Calculated properties

compound  system  method  remark  thermochemical threshold at 0 K [eV]
the gas-phase dissociative ionization e⁻ + SiHBrI2 → SiHBrI + I⁺ + 2 e⁻  -  r2SCAN-D4//ωB97X-D3(BJ)  not checked against measurements  13.28
gas-phase dissociative ionization e⁻ + InMe2Cl → InMe2⁺ + Cl + 2 e⁻  -  CCSD(T)//ωB97X-D3(BJ)  not checked against measurements  10.17
gas-phase dissociative ionization e⁻ + Ti(C5Me5)(OMe)3 → Ti(C5Me5)(OMe)2 + OCH3⁺ (rearranged) + 2 e⁻  -  PBE0-D3(BJ)//ωB97X-D3(BJ)  not checked against measurements  10.82
the gas-phase dissociative electron attachment e⁻ + SnCl3(acac) → SnCl3 + acac⁻  acac: acetylacetonato  ωB97M-V//ωB97X-D3(BJ)  not checked against measurements  0.38
the gas-phase dissociative ionization e⁻ + nOctSH → CH2CH2CH2CH2CH2CH2SH + C2H5⁺ + 2 e⁻  parent molecule: 1-octanethiol  PBE0-D3(BJ)//ωB97X-D3(BJ)  not checked against measurements  11.76
the gas-phase dissociative electron attachment e⁻ + InMe3(PH3) → InMe2(PH3)⁻ (as loosely held pieces) + CH3  -  B2GP-PLYP-D3(BJ)//ωB97X-D3(BJ)  not checked against measurements  1.63
gas-phase ion-pair formation e⁻ + GaH3(NMe3) → GaH2(NMe3)⁺ + H⁻ + e⁻  -  ωB97M-V//ωB97X-D3(BJ)  not checked against measurements  8.09
electron-impact ion-pair dissociation of gas-phase [TaF5]2 into TaF5⁺ and TaF5⁻  -  r2SCAN-D4//ωB97X-D3(BJ)  not checked against measurements  13.42
gas-phase EI fragmentation Al(SiH3) + e⁻ → [SiH3]⁺ + Al + 2e⁻  -  r2SCAN-D4//ωB97X-D3(BJ)  not checked against measurements  10.55
gas-phase dissociative electron attachment e⁻ + CF3C≡CF → CF3CC + F⁻  parent molecule: tetrafluoropropyne  r2SCAN-D4//ωB97X-D3(BJ)  not checked against measurements  2.33
gas-phase dissociative ionization e⁻ + Ti(OMe)2 → Ti(OMe) + OCH3⁺ (rearranged) + 2 e⁻  -  r2SCAN-D4//ωB97X-D3(BJ)  not checked against measurements; a ground state's spin is unsure  12.28
CrO2(NH2)⁻ + NH2 channel of dissociative attachment to CrO2(NH2)2 in the gas phase  -  CCSD(T)//ωB97X-D3(BJ)  not checked against measurements; some of this molecule's thresholds have a large triples correction; a structure keeps a stray imaginary mode  0.98